At the transition-state theory on r2SCAN+rVV10 level, the reaction Mo(CO)5* + H2 → Mo(CO)4(H2)* + CO on amorphous HfO2 with 6.7 OH per nm², carrying the product of Mo(CO)6 → Mo(CO)5* + CO (1.19 nm² cell, gas at 10 Pa) (remark: not checked against measurements; one patch of a glass that a learned potential made; the ligand could probably leave far faster unaided) shows a log₁₀ of the net reaction rate per surface site (s⁻¹) at 150 °C, side reactions ignored of -6.8, a log₁₀ of the net reaction rate per surface site (s⁻¹) at 250 °C, side reactions ignored of -4.3, a log₁₀ of the net reaction rate per surface site (s⁻¹) at 350 °C, side reactions ignored of -2.5 and a log₁₀ of the net reaction rate per surface site (s⁻¹) at 450 °C, side reactions ignored of -1.3.